| crystal | symmetry | case | functional | remark | result |
|---|---|---|---|---|---|
| orthorhombic NbScH₂ | Pmmm | - | WC | - | average DOS within approximately ±0.4 eV of the Fermi level 0.454 states/eV per atom |
| cubic CdPt₃ | Pm3̄m | Cd-site Pb, 1 in 8 | optB88-vdW | - | average DOS within approximately ±0.4 eV of the Fermi level 0.805 states/eV per atom |
| monoclinic Ni₃PdRu₄Si₄ | Pm | - | r2SCAN | - | average DOS within approximately ±0.4 eV of the Fermi level 0.672 states/eV per atom |
| trigonal MoTiS₂Se₂ | P3m1 | S-site As (next to 3 Mo), 1 in 8 | GFN1-xTB (tight binding) | doubtful: it relaxed to a cell whose proportions differ from the given one's by over 8% | average DOS within approximately ±0.4 eV of the Fermi level 0.719 states/eV per atom |
| rhombohedral HgSiN₂ | R3m | neutral Hg vacancy, 28-atom cell | PBEsol | doubtful | average DOS within approximately ±0.4 eV of the Fermi level 0.266 states/eV per atom |
| hexagonal SnPt₂Gd | P6₃/mmc | - | PBE | - | average DOS within approximately ±0.4 eV of the Fermi level 0.468 states/eV per atom; spin polarisation near the Fermi level -9.42 %; largest local spin magnetic moment μ_spin 6.970 μ_B |
| NiSi | Pmmn | - | PBEsol | - | average DOS within approximately ±0.4 eV of the Fermi level 0.273 states/eV per atom |
| trigonal Al₂Zr₄CN | P3̄m1 | Zr-site Ti (next to 3 N), 1 in 16 | PBEsol | - | average DOS within approximately ±0.4 eV of the Fermi level 0.389 states/eV per atom |
| orthorhombic Zn₃CrAs₂Cl₂ | Cmm2 | neutral As-on-Zn antisite defect (site 1 of 2), 32-atom cell | PBEsol | - | average DOS within approximately ±0.4 eV of the Fermi level 0.230 states/eV per atom; spin polarisation near the Fermi level 57.42 %; cell spin magnetic moment 13.05 μ_B; largest local spin magnetic moment μ_spin 3.081 μ_B |
| AlB2-type VB₂ | - | B-site P, 1 in 16 | LDA | - | average DOS within approximately ±0.4 eV of the Fermi level 0.437 states/eV per atom |
| Ruddlesden–Popper Sr3V2O7 | I4/mmm | - | LDA | doubtful: the average over energy may be far from the value at the Fermi level itself, and can even change the other way | average DOS within approximately ±0.4 eV of the Fermi level 0.301 states/eV per atom |
| Ti2SiGe | C2/m | neutral Ti vacancy, 28-atom cell | r2SCAN | - | average DOS within approximately ±0.4 eV of the Fermi level 0.606 states/eV per atom |
| monoclinic Nb₃TaPN₃ | Pm | - | PBEsol | - | average DOS within approximately ±0.4 eV of the Fermi level 0.153 states/eV per atom; ΔE_mix vs. Pmm2 TaNb₃N₄ and Pmm2 TaNb₃P₄ 214.7 meV atom⁻¹ |
| B2 FeCo | - | Co-site B, 1 in 16 | PBEsol | doubtful | average DOS within approximately ±0.4 eV of the Fermi level 0.753 states/eV per atom |
| cubic CoMoSi | F4̄3m | Co-site Ru, 25% Ru | PBE | doubtful | average DOS within approximately ±0.4 eV of the Fermi level 0.827 states/eV per atom |
| Si4GeCSn2 | Cm | - | PBE | - | average DOS within approximately ±0.4 eV of the Fermi level 0.134 states/eV per atom |
| rock-salt HfC | Fm3̄m | - | r2SCAN | doubtful | average DOS within approximately ±0.4 eV of the Fermi level 0.119 states/eV per atom |
| tetragonal Sn₄NiCo | P4/mmm | - | r2SCAN | - | average DOS within approximately ±0.4 eV of the Fermi level 0.351 states/eV per atom |
| cubic BiNb₆Sb | Pm3̄ | neutral Nb-on-Sb antisite defect, 32-atom cell | PBE | - | average DOS within approximately ±0.4 eV of the Fermi level 0.719 states/eV per atom |
| orthorhombic Si₂CGe | Pmm2 | Si-site In (next to 2 C), 1 in 16 | GFN1-xTB (tight binding) | - | average DOS within approximately ±0.4 eV of the Fermi level 0.173 states/eV per atom |
| hexagonal Ti₂ZrC | P6₃/mmc | - | LDA | - | average DOS within approximately ±0.4 eV of the Fermi level 0.783 states/eV per atom |
| hexagonal AlTi₂N | P6₃/mmc | - | r2SCAN | - | average DOS within approximately ±0.4 eV of the Fermi level 0.433 states/eV per atom |
| tetragonal VTiO₄ | P4̄2₁m | vanadium-site Sb, 1 in 4 | PBEsol | - | average DOS within approximately ±0.4 eV of the Fermi level 0.330 states/eV per atom; spin polarisation near the Fermi level 84.02 %; cell spin magnetic moment 3.998 μ_B; largest local spin magnetic moment μ_spin 1.303 μ_B |
| TaNb2C3 | P-3m1 | - | LDA | - | average DOS within approximately ±0.4 eV of the Fermi level 0.341 states/eV per atom |
| orthorhombic Ag₃Sb | Pmmn | Ag-site Pb (site 1 of 2), 16.7% Pb | PBE | - | average DOS within approximately ±0.4 eV of the Fermi level 0.312 states/eV per atom |
| trigonal MoNbS₂Se₂ | P3m1 | neutral S-on-Nb antisite defect, under -0.8% of biaxial strain in the (0001) plane, 24-atom cell | GFN1-xTB (tight binding) | - | average DOS within approximately ±0.4 eV of the Fermi level 0.309 states/eV per atom |
| orthorhombic ZrAs₂ | Pnma | neutral As vacancy (8-fold site), 24-atom cell | r2SCAN | - | average DOS within approximately ±0.4 eV of the Fermi level 0.212 states/eV per atom |
| orthorhombic Ga₂CoFe₅Ti₄ | Amm2 | - | PBEsol | doubtful | average DOS within approximately ±0.4 eV of the Fermi level 0.805 states/eV per atom; spin polarisation near the Fermi level -3.34 %; largest local spin magnetic moment μ_spin 1.821 μ_B |
| rock-salt ZrN | Fm-3m | - | LDA | - | average DOS within approximately ±0.4 eV of the Fermi level 0.317 states/eV per atom |
| trigonal TaZrTe₄ | P3̄m1 | Te-site Br (next to 3 Zr), 25% Br | LDA | - | average DOS within approximately ±0.4 eV of the Fermi level 0.505 states/eV per atom |
| MoTaTe₄ | - | sheet | PBEsol | doubtful | average DOS within approximately ±0.4 eV of the Fermi level 0.600 states/eV per atom |
| monoclinic Nb₂Zr₄C₃N₃ | Pm | - | PBEsol | - | average DOS within approximately ±0.4 eV of the Fermi level 0.286 states/eV per atom |